Calculations on tetragonal MgCa2NP (space group No. 123) with SCAN yield a V/N of 18.6 Å³/atom.
Calculations on cubic ZnCu2Sc (space group No. 225) with optB88-vdW yield a V/N of 14.8 Å³/atom.
Calculations on cubic FeVSb (space group No. 216) (pressure: 2.5 GPa) with r²SCAN yield a V/N of 15.6 Å³/atom.
With GFN1-xTB (tight binding), we obtain for trigonal GeSi2 (space group No. 156) (-2.4% strain applied along the [0001] axis) a V/N of 22.4 Å³/atom.
Calculations on monoclinic Cu2MgGeTe3Se (space group No. 8) with GGA-PBEsol yield a V/N of 26.4 Å³/atom.
Calculations on rhombohedral AlZnPSe (space group No. 160) ((0001) in-plane biaxial strain of +1.6%) with GGA-PBEsol yield a V/N of 21.7 Å³/atom.
With LDA, we obtain for cubic Cu2YMg (space group No. 225) a V/N of 16.9 Å³/atom.
Calculations on trigonal SnSiGe2 (space group No. 156) (pressure: 3 GPa) with r²SCAN yield a V/N of 23.9 Å³/atom.